Simulation summary

crystal; symmetry; theory; result
Li2Ga2GeS6; Fdd2; DFT-r2SCAN; cell volume per atom 21.8 A^3/atom
HfFeSi2; Immm; DFT-r2SCAN; net magnetization 0.00 μB per atom